DFT results

GeH4 [C2/c], at 2 GPa
functional: LDA
average volume per atom: 9 Å^3/atom

Al5Fe4Ir [P4/mmm], biaxial ε∥ = -1.6%, (001) plane
functional: PET-OMat-S (machine-learned potential)
E_strain: 4.736 meV/atom
⟨σ∥⟩ (tension positive): -4.001 GPa

rocksalt AsIn
functional: r2SCAN
Hill-averaged Poisson ratio: 0.302
longitudinal wave velocity of the polycrystalline aggregate: 4.116 km s⁻¹
transverse acoustic velocity vT in polycrystalline form: 2.192 km s⁻¹
elastic-constant Debye temperature TD: 256.6 K
experiment: AsIn (F-43m): Poisson's ratio 0.3, longitudinal speed of sound 4.35 km/s, transverse speed of sound 2.35 km/s; AsIn (zincblende, F-43m): Debye temperature 251 K (calorimetric, low-temperature limit)

C2InMo3 [P63/mmc]
functional: SOGGA
average volume per atom: 13 Å^3/atom

Ag2BaSSe3Ti [Cm]
functional: r2SCAN-L
calculated direct gap Eg,dir: 0.489 eV

Hg3ZnTe4 [Amm2]
functional: HSEsol
calculated band gap Eg: 0.2 eV

B12Zr [Fm-3m], biaxial ε∥ = +2.4%, (111) plane
functional: HSE06
lowest zone-centre optic mode frequency (negative when imaginary): 181.6 cm^-1

As3Sc2Ti [P-3m1]
functional: LDA
DOS within ~0.2 eV of EF: 0.432 states/eV per atom

CoNi2Pt2Rh [P1], cell parameters taken from RhCoNi2Ag2
functional: HISS
DOS within ~0.2 eV of EF: 0.326 states/eV per atom
spin polarization near the Fermi level: -31.85 %
max. atomic spin moment ms: 2.430 Bohr magnetons

HfNi6Ge6 [P6/mmm]
functional: PBEsol
elastic modulus C33: 383.6 GPa
elastic modulus C44: 65.42 GPa
Hill-averaged Poisson ratio: 0.316
longitudinal wave velocity of the polycrystalline aggregate: 5.321 km s⁻¹
transverse acoustic velocity vT in polycrystalline form: 2.759 km s⁻¹
elastic-constant Debye temperature TD: 390.4 K

FeNi3 [I4/mmm]
functional: r2SCAN
mass per unit volume: 8.878 g/cc
avg. NN distance rNN: 2.472 angstrom
length of lattice vector a: 3.516 angstrom
cell length c: 14.04 angstrom
mean Fe-site bond distance (CN = 12): 2.485 angstrom

K3Ag2AuAs2 [P2/c]
functional: PET-OMat-S (machine-learned potential)
polycrystalline shear modulus in the Voigt-Reuss-Hill approximation: 8.77 GPa
Young's modulus E in the Hill approximation: 23.27 GPa
maximum zone-centre vibrational frequency of the computational cell: 222.4 cm^-1
relative energy E_rel (reference: C2/m ordering): -0.048 meV/atom
Hill-averaged Poisson ratio: 0.326
longitudinal wave velocity of the polycrystalline aggregate: 2.641 km s⁻¹

AuBiPb [P3m1], +2% biaxial strain in (0001), no Poisson relaxation
functional: r2SCAN
calculated band gap Eg: 0.0 eV

Ga3Mn2 [P-3m1], biaxial ε∥ = -1.2%, (0001) plane
functional: LDA
net spin moment: 0.5 μB per atom

ordered Mo0.5W0.5Ir2In [P4/mmm]
functional: PET-OMat-S (machine-learned potential)
E_form: -0.2 eV atom⁻¹

Mo2NiRh [Pmmn], biaxial ε∥ = +2.25%, (001) plane
functional: r2SCAN
length of lattice vector a: 4.451 angstrom
lattice constant b: 5.428 angstrom
cell length c: 4.677 angstrom
mass per unit volume: 10.39 g/cc
avg. NN distance rNN: 2.638 angstrom
shortest Rh–neighbor distance in the first coordination shell: 2.670 angstrom